DFT results

AlMe2Cl adsorbed on fluorinated bixbyite In2O3(111), with 3.4 bridging F per nm², coverage 0.56 per nm², reacted: split into AlC2H6 (on F and O) and Cl (on In), 1 Al-Cl bond opened
functional: HSE06-D3//r²SCAN+rVV10
remark: not checked against measurements; counts from the monomer, though the vapour can be largely dimers; other products may be lower
reactive adsorption energy relative to the gas-phase molecule (negative = exothermic): -2.75 eV

benzaldehyde adsorbed on α-cristobalite SiO2(101) with 2.4 OSiMe3 and 2.4 OH per nm², coverage 0.61 per nm², reacted: C8H9O (with CH3 from the surface, on Si)
functional: r²SCAN+rVV10
remark: not checked against measurements; one of several forms of this termination; other products may be lower
reactive adsorption energy relative to the gas-phase molecule (negative = exothermic): -2.06 eV

hexafluorobutadiene adsorbed on Ru(0001), with a full layer of H in fcc hollows, coverage 0.99 per nm², reacted: C4HF6 (with H from the surface, on Ru), 1 C-F bond opened and 1 C-F bond formed
functional: vdW-DF2
remark: not checked against measurements; other products may be lower
reactive adsorption energy relative to the gas-phase molecule (negative = exothermic): -1.26 eV

PCl3/a-Al2O3 with 7.2 surface OH groups per nm², coverage 0.90 per nm², reacted: split into PCl2 (on O) and HCl (with H from the surface, unbound), 1 P-Cl bond opened
functional: r²SCAN+rVV10
remark: not checked against measurements; one small patch, and a learned potential made the glass; the surface is metastable, as it has a lower form; other products may be lower
reactive adsorption energy relative to the gas-phase molecule (negative = exothermic): -1.57 eV

BCl3 precursor or reactant on an unpassivated β-Si3N4(0001) surface, coverage 0.67 per nm², reacted: split into BCl2 (on N and Si) and Cl (on Si), 1 B-Cl bond opened
functional: RPBE-D3//r²SCAN+rVV10
remark: not checked against measurements; the surface is metastable, as it has a lower form; other products may be lower
reactive adsorption energy relative to the gas-phase molecule (negative = exothermic): -3.86 eV

NH adsorbed on hydroxylated anatase TiO2(001), with 4.7 terminal OH per nm², coverage 0.78 per nm², reacted: NH2 (with H from the surface, on O)
functional: ωB97M-V//r²SCAN+rVV10
remark: not checked against measurements; the real surface's reconstruction is left out; other products may be lower
reactive adsorption energy relative to the gas-phase molecule (negative = exothermic): -2.11 eV

adsorbed ClF3 on the Si0.5Ge0.5(100)-2×1 surface with singly H-terminated dimers (one H per dimer atom), coverage 0.82 per nm², reacted: split into Cl (on Si) and 3 × F (on Si), 3 Cl-F bonds opened
functional: RPBE-D3//r²SCAN+rVV10
remark: not checked against measurements; one random arrangement of the alloy; other products may be lower
reactive adsorption energy relative to the gas-phase molecule (negative = exothermic): -8.91 eV

SiI4 adsorbed on the clean Mo(110) surface, coverage 0.89 per nm², reacted: split into Si (on Mo) and 4 × I (on Mo), 4 I-Si bonds opened
functional: r²SCAN+rVV10
remark: this method missed its lab check
reactive adsorption energy relative to the gas-phase molecule (negative = exothermic): -9.50 eV

SiCl4 adsorbed on bare Ta(110), coverage 0.81 per nm², reacted: split into SiCl (on Ta) and 3 × Cl (on Ta), 3 Si-Cl bonds opened
functional: r²SCAN+rVV10
remark: this method missed its lab check; other products may be lower
reactive adsorption energy relative to the gas-phase molecule (negative = exothermic): -7.40 eV

Cl2 adsorbed on bare Co(0001), coverage 1.19 per nm², reacted: split into 2 × Cl (on Co), 1 Cl-Cl bond opened
functional: rev-vdW-DF2
remark: the same calculation in r2SCAN+rVV10 missed its lab check
reactive adsorption energy relative to the gas-phase molecule (negative = exothermic): -4.70 eV

MoCl5/monoclinic ZrO2(-111) adsorption system, bare surface, coverage 0.75 per nm², reacted: split into MoCl4 (on O and Zr) and Cl (on Zr), 1 Mo-Cl bond opened
functional: ωB97M-V//r²SCAN+rVV10
remark: not checked against measurements; other products may be lower
reactive adsorption energy relative to the gas-phase molecule (negative = exothermic): -4.14 eV

Fe(CO)5 adsorbed on the clean Cu(111) surface, coverage 1.14 per nm², reacted: split into FeC4O4 (on Cu) and CO (on Cu), 1 Fe-C bond opened
functional: rev-vdW-DF2
remark: the same calculation in r2SCAN+rVV10 missed its lab check; other products may be lower
reactive adsorption energy relative to the gas-phase molecule (negative = exothermic): -1.31 eV